Hf3Mn3C (Fd-3m)
functional: r²SCAN
enthalpy of formation: -0.4 eV per atom

BaY2Te4 (P2/m), ISPIN = 1
functional: r²SCAN
enthalpy of formation: -1.8 eV per atom

CuSnP (P63/mmc)
functional: r²SCAN+rVV10
enthalpy of formation: 0.1 eV per atom

CrFeB2 (Pmc21)
functional: PBEsol
enthalpy of formation: -0.5 eV per atom

Bi2Sn3Se3 (Pm-3m)
functional: r²SCAN+rVV10
enthalpy of formation: -0.2 eV per atom

ordered Sr0.6Ca0.4O (P2_1/m)
functional: r²SCAN
enthalpy of formation: -3.0 eV per atom

CeScCdH7 (Cm)
functional: r²SCAN+rVV10
enthalpy of formation: -0.4 eV per atom

Sr3HfO5 (Pnma)
functional: r²SCAN
enthalpy of formation: -3.3 eV per atom